Simulation summary

According to PBEsol, Ru occupying Si sites at the coincidence-lattice interface of tetragonal MoSi2(110) against Ti-terminated TiN(111) (A = 0.71 nm² per solute, coincidence lattice of 4:9 surface meshes, azimuthal rotation 0.1°, TiN strained by 0.9% and 0.6%) (remark: not checked against measurements; an idealized interface, with no sites tried inside the TiN) has an E_seg,min (from a substitutional site in bulk MoSi2, negative if bound) of -2.52 eV.
At the PBEsol level, Ti replacing Mo at the coincidence interface between tetragonal MoSi2 (110) and body-centred cubic Ta (110) (solute coverage 1 atom per 1.06 nm², 3:7 coincidence cell, 24.7° rotation, Ta strained 1.4% and -3.1%) (remark: not checked against measurements; an idealized interface, with no sites tried inside the Ta) shows an E_seg,min (from a substitutional site in bulk MoSi2, negative if bound) of -0.28 eV.
At the RPBE level, Ti substituting for Si at the coincidence interface of tetragonal MoSi2(110) with β-Si3N4(0001) (one solute atom per 0.53 nm², matched at 3:1 surface cells, rotated by 29.9°, Si3N4 strained by 3.1% and 2.8%) (remark: not checked against measurements; an idealized interface, with no sites tried inside the Si3N4) shows an E_seg,min (from a substitutional site in bulk MoSi2, negative if bound) of -1.66 eV.
At the PBEsol level, Mn substitutional for Mo at the C11b MoSi2 (211) twin boundary (Γ = 1/0.85 atoms/nm²) (remark: not checked against measurements) shows an E_seg,min (from a substitutional site in bulk MoSi2, negative if bound) of -0.41 eV.
At the r2SCAN level, Mn substituting for Mo at the coincidence interface of tetragonal MoSi2(110) with O-terminated α-quartz SiO2(0001) (substituting for Mo 1.9 Å from the interface plane, one solute atom per 1.59 nm², matched at 9:7 surface cells, rotated by 19°, SiO2 strained by 4.4% and 4%) (remark: not checked against measurements; an idealized interface, with no sites tried inside the SiO2; the partner has distorted) shows an E_seg relative to a substitutional site in bulk MoSi2 (negative if bound) of -1.25 eV.
At the r2SCAN level, B in place of Si at the MoSi2(110) (tetragonal) / TaN(0001) (WC-type, Ta-terminated) coincidence interface (solute occupying an Si site 0.6 Å from the interface plane, one per 0.71 nm², surface cells matched 4:9, rotated by 0.1°, TaN strained 2.8% and 2.5%) (remark: not checked against measurements; an idealized interface, with no sites tried inside the TaN) shows an E_seg relative to a substitutional site in bulk MoSi2 (negative if bound) of -0.48 eV.